[rev-vdW-DF2] CF2 adsorbed on bare Ru(10-10), coverage 1.09 per nm², intact (remark: at best metastable, as a reacted form is lower in r2SCAN+rVV10): shortest interfacial C-Ru bond, adsorbate C to substrate Ru = 2.07 Å